crystal, symmetry, case, theory, density of states within about 0.2 eV of the Fermi level [states/eV per atom]
Ti3V, Cmcm, "(110) surface, 10.8 Å film", DFT-r2SCAN, 1.253
LaRh2P2, I4/mmm, -, optB88-vdW, 0.429